crystal	space group	functional	remark	formation energy per atom [eV per atom]
Cr₅Si	P3̄m1, trigonal	mBEEF	doubtful: it includes the strain energy of another functional's geometry	0.11
Ni₅CuCo₆	Immm, orthorhombic	PBEsol	-	0.04
CdHgTeSe	P4/mmm, tetragonal	MS-B86bl	doubtful: it includes the strain energy of another functional's geometry	-0.18
Ag₃Ca₄Ge	R3̄m, rhombohedral	mBEEF	doubtful: it includes the strain energy of another functional's geometry	-0.43
Nb₅Ta₄	I4/mmm, tetragonal	PBEsol	-	0.00
YGe₂	P6/mmm, hexagonal	PET-OMAD-S (machine-learned potential)	-	-0.59
C₈H₁₈N₂Se₄	C2/m, monoclinic	r2SCAN+D3(BJ)-ATM	-	-0.09
CoRh₂MgC	P4/mmm, tetragonal	MS2	-	-0.16
Co₃Al₂NiPt₄	Amm2, orthorhombic	r²SCAN	doubtful: it includes the strain energy of another functional's geometry	-0.48
LiBSe₂	I4̄2d, tetragonal	HSE06	-	-0.66
LaMnTiGe2	I-4m2	r²SCAN	doubtful	-0.71
MoVF₆	R3̄, rhombohedral	r²SCAN	-	-2.92
Pb₅Sn₃O₈	Cm, monoclinic	HSE06	-	-1.14
RuTeSe	P2/m, monoclinic	SCAN+rVV10	-	-0.38
AlTi₇N₂	Fm3̄m, cubic	PET-MAD-S 1.6 (machine-learned potential)	-	-0.97
AgCs₅O₂Te	P4/mmm, tetragonal	LDA	doubtful: it includes the strain energy of another functional's geometry	-1.12
Al₂PtPdLa₄	Pmm2, orthorhombic	PET-OMat-S (machine-learned potential)	-	-0.66
V2CrIr2CuGa2	P-4m2	r²SCAN	doubtful: it includes the strain energy of another functional's geometry	-0.37
CdS2O7	P-1	vdW-DF2	doubtful: it includes the strain energy of another functional's geometry	-1.27
W₃HfC₂N₂	R3̄m, rhombohedral	r²SCAN	-	-0.16
PbCaK₂Cl₆	Fm3̄m, cubic	r²SCAN	-	-2.05
Y₃Ge₇	Cmmm, orthorhombic	r²SCAN	-	-0.54
Ag₂MgGeSe₄	I4̄2m, tetragonal	PET-OMat-S (machine-learned potential)	-	-0.45
Co₂NpGe₂	I4/mmm, tetragonal	LDA	-	-0.22